Calculated properties

When a (1 0 0) slab of orthorhombic GaAl2As3 (gallium aluminum arsenide) (Cmc21) (12.0 Å film) is calculated with GGA-PBEsol, the surface energy σ is 0.74 J m-2.

We ran DFT-LDA on a (11-20) slab of rhombohedral PbSnSe2 (lead tin selenide) (R-3m) (8.5 Å film) (remark: doubtful: it includes the strain energy of another functional's geometry) and found that its surface energy σ is 0.44 J m-2.

When a (10-10) slab of hexagonal Sc2TiB6 (scandium titanium boride) (P6/mmm) (9.3 Å film) is calculated with r2SCAN+D3(BJ)-ATM, the surface energy σ is 3.32 J m-2.

When the rhombohedral Cd3Zn2SeTe4 (11-20) surface (R3m) (8.8 Å film) is calculated with Stillinger-Weber (force field), the surface energy σ is 0.65 J m-2.

When the trigonal SrBeSbH (11-20) surface (P3m1) (4.2 Å film) is calculated with DFT-LDA (remark: doubtful: it includes the strain energy of another functional's geometry), the surface energy σ is 0.91 J m-2.

When the (001) surface of HfNi2Te3 (C2/m) (21.3 Å film) is calculated with GGA-PBEsol, the surface energy σ is 0.50 J m-2.

We ran GGA-PBEsol on the (100) surface of InAl2As3 (Pmn21) (4.1 Å film) and found that its surface energy σ is 0.59 J m-2.

When the triclinic In2Al2AsSb3 (0 1 0) surface (P1) (4.4 Å film) is calculated with HSE12s (remark: doubtful: it includes the strain energy of another functional's geometry), the surface energy σ is 0.44 J m-2.

We ran r²SCAN on the cotunnite PbCl2 (1 0 0) surface (7.7 Å film) and found that its surface energy σ is 0.18 J m-2.

We ran GGA-PBEsol on the trigonal HfTaSi2C4 (11-20) surface (P3m1) (6.5 Å film) and found that its surface energy σ is 1.85 J m-2.

We ran r²SCAN on a (1 0 0) slab of monoclinic TaNb2Al9 intermetallic (C2/m) (12.8 Å film) and found that its surface energy σ is 2.43 J m-2.

We ran GGA-PBEsol on a (1 1 0) slab of cubic Cs2KRhF6 (cesium potassium rhodium fluoride) (Fm-3m) (6.4 Å film) and found that its surface energy σ is 0.33 J m-2.

We ran GGA-PBEsol on the (010) surface of TiMo3 (Immm) (6.6 Å film) and found that its surface energy σ is 3.02 J m-2.

When a (11-20) slab of hexagonal CoNi intermetallic (P-6m2) (6.1 Å film) is calculated with MEAM (force field), the surface energy σ is 2.00 J m-2.

When a (1 0 0) slab of tetragonal RuPtNi2 intermetallic (I-4m2) (5.4 Å film) is calculated with GGA-PBEsol, the surface energy σ is 2.77 J m-2.

We ran PET-OMAD-S (machine-learned potential) on a (1 0 0) slab of orthorhombic Hf2Ga2Al intermetallic (Fdd2) (11.6 Å film) and found that its surface energy σ is 1.70 J m-2.

We ran r²SCAN on a (11-20) slab of trigonal Au3Ag3In2 intermetallic (P3m1) (7.4 Å film) (remark: doubtful: it includes the strain energy of another functional's geometry) and found that its surface energy σ is 0.60 J m-2.

We ran DFT-LDA on the monoclinic GeSiN2O (0 1 0) surface (Cc) (8.5 Å film) (remark: doubtful: it includes the strain energy of another functional's geometry) and found that its surface energy σ is 2.08 J m-2.

When a (0 1 0) slab of orthorhombic Ir2Pt intermetallic (Cmcm) (11.6 Å film) is calculated with r2SCAN+rVV10, the surface energy σ is 2.80 J m-2.

When the (110) surface of Nb6CP2 (C2/m) (6.3 Å film) is calculated with r²SCAN, the surface energy σ is 2.67 J m-2.

We ran DFT-LDA on a (11-20) slab of rhombohedral BaSr2Cu intermetallic (R-3m) (10.9 Å film) (remark: doubtful: it includes the strain energy of another functional's geometry) and found that its surface energy σ is 0.51 J m-2.

We ran r2SCAN+D3(BJ) on the (10-11) surface of Pd2AgSn4 (R-3m) (11.2 Å film) and found that its surface energy σ is 0.92 J m-2.

We ran GGA-PBEsol on a (1 1 0) slab of tetragonal Sc2HfIn3 intermetallic (P4/mmm) (6.7 Å film) and found that its surface energy σ is 1.24 J m-2.

We ran r2SCAN+rVV10 on a (10-10) slab of hexagonal Mg2NiSi (magnesium nickel silicide) (P63/mmc) (3.5 Å film) (remark: doubtful: it includes the strain energy of another functional's geometry) and found that its surface energy σ is 1.37 J m-2.